DFT results

LaNb2O8Sc (#82), +3% axial strain along [001] at fixed cross-section by PBEsol → energy relative to the unstrained cell 5.396 meV/atom, uniaxial stress, positive in tension 4.998 GPa
MoS2Se2W (#6), +2% (001) biaxial strain, out-of-plane dimension fixed by rev-vdW-DF2 (remark: doubtful: it includes the strain energy of another functional's geometry) → energy relative to the unstrained cell -0.824 meV/atom
L12 FePd3, +1.6% biaxial strain parallel to (110) by MEAM (force field) → energy relative to the unstrained cell 5.323 meV/atom, mean in-plane stress, positive in tension 3.717 GPa
Nb2ReTi (#10), -1.2% biaxial strain parallel to (001) by PET-OMAD-S (machine-learned potential) → energy relative to the unstrained cell 3.370 meV/atom, mean in-plane stress, positive in tension -2.824 GPa
Ba2O6SnTi (#123), [001] axis strained uniaxially by +2.4% by PBE → energy relative to the unstrained cell 4.916 meV/atom, uniaxial stress, positive in tension 4.743 GPa
CoNi3Si8 (Cmmm), +3% biaxial strain in the (001) plane by GFN1-xTB (tight binding) → energy relative to the unstrained cell 8.513 meV/atom, mean in-plane stress, positive in tension 3.257 GPa
AgZr2 (#139), [100] axis strained uniaxially by -1% by MEAM (force field) → energy relative to the unstrained cell 0.356 meV/atom, uniaxial stress, positive in tension -0.545 GPa
W5Ge3Si7 (Fmm2), +2.25% biaxial strain in the (001) plane by MACE-MPA-0 (machine-learned potential) → energy relative to the unstrained cell 23.63 meV/atom, mean in-plane stress, positive in tension 11.41 GPa
TiAsCl (P3m1), -1% biaxial strain in the (0001) plane by LDA → energy relative to the unstrained cell 1.730 meV/atom, mean in-plane stress, positive in tension -1.454 GPa
Ge3N8Si2Sn (#6), +3% biaxial strain parallel to (001) by MACE-MPA-0 (machine-learned potential) → energy relative to the unstrained cell 18.11 meV/atom, mean in-plane stress, positive in tension 7.312 GPa
β-Mg2O7P2, +1.6% biaxial strain parallel to (001) by MACE-MPA-0 (machine-learned potential) → energy relative to the unstrained cell 3.111 meV/atom, mean in-plane stress, positive in tension 2.775 GPa
CsO9W3 (#191), [0001] axis strained uniaxially by +0.5% by SevenNet-l3i5 (machine-learned potential) → energy relative to the unstrained cell 0.523 meV/atom, uniaxial stress, positive in tension 2.267 GPa
Ga2SiTe (#156), -1% biaxial strain parallel to (0001) by PET-OMat-S+D3(BJ) (machine-learned potential) → energy relative to the unstrained cell 2.134 meV/atom, mean in-plane stress, positive in tension -1.381 GPa
SnSiGe2 (P3m1), +3% uniaxial strain along [11-20] by PET-OMat-S (machine-learned potential) → energy relative to the unstrained cell 6.131 meV/atom, uniaxial stress, positive in tension 2.541 GPa
Ba2O6PbTi (#38), under +4.5% shear between [001] and [010] by PBEsol → energy relative to the unstrained cell 5.037 meV/atom, shear stress 2.433 GPa
GeHfO8TiZr (#82), +1% biaxial strain parallel to (001) by PBE → energy relative to the unstrained cell 2.759 meV/atom, mean in-plane stress, positive in tension 4.360 GPa
Mg2Zn3O5 (Imm2), -3% uniaxial strain along [100] by PBEsol → energy relative to the unstrained cell 4.227 meV/atom, uniaxial stress, positive in tension -3.751 GPa
zinc-blende HgSe (#216), +0.75% biaxial strain parallel to (001) by Stillinger-Weber (force field) → energy relative to the unstrained cell 0.607 meV/atom, mean in-plane stress, positive in tension 0.458 GPa
tetragonal CaTiO3 (I4/mcm), +2.4% biaxial strain in the (001) plane, other dimensions held by PBE → energy relative to the unstrained cell 13.71 meV/atom, mean in-plane stress, positive in tension 7.912 GPa
O2Si (#33), [001] axis strained uniaxially by +1.6% by non-SCC DFTB (tight binding) → energy relative to the unstrained cell 0.817 meV/atom, uniaxial stress, positive in tension 1.181 GPa
Fe2Si3 (#116), +1.5% biaxial strain parallel to (001) by PET-OMAD-S (machine-learned potential) → energy relative to the unstrained cell 6.467 meV/atom, mean in-plane stress, positive in tension 5.785 GPa
CoAl3 (Pm-3m), -2.4% uniaxial strain along [111] by SevenNet-l3i5 (machine-learned potential) → energy relative to the unstrained cell 3.444 meV/atom, uniaxial stress, positive in tension -3.451 GPa
CuIInP (#24), +1.5% biaxial strain parallel to (100) by LDA → energy relative to the unstrained cell 1.834 meV/atom, mean in-plane stress, positive in tension 0.741 GPa
ordered Ta1.5Nb0.5O5 (#6), under +1.5% shear between [100] and [010] by PET-MAD-S 1.6+D3(BJ) (machine-learned potential) → energy relative to the unstrained cell 0.552 meV/atom, shear stress 0.853 GPa